bare GaN(10-10), surface N atom (bonded to 3 Ga, and to Ti of the adsorbate; 0.1 Å below the adsorbate-free surface's top heavy atom; one of 2 alike) beside intact adsorbed TiCl4, coverage 1.01 per nm² | r2SCAN+rVV10 (remark: partly dissociated, with a bond stretched by over 18%) | shortest N-Ga bond distance 1.94 Å | largest bonded N–Ga distance 2.01 Å | N–Ti bond length to the adsorbate 1.95 Å